First-principles data

HSE06-D3(BJ)//r²SCAN+rVV10 gives the etch step (*O)3SiF + Cl2(g) → (*O)2SiClF + *OCl (Cl2 breaking the Si-O back bond) on amorphous SiO2 with 4.1 F per nm² (at a site where one Si atom starts bonded to F at 1.56, O at 1.61, O at 1.62, O at 1.63 Å, 1.45 nm² cell) (remark: not checked against measurements; one patch of a glass that a learned potential made; one site of one small amorphous model; the surface is metastable, as it has a lower form) an adsorption energy before reaction (negative if bound) of -0.39 eV, an energy of the product relative to the separated reactants of 0.21 eV and a reaction energy from the separated reactants to the product, at the best site found of 0.06 eV.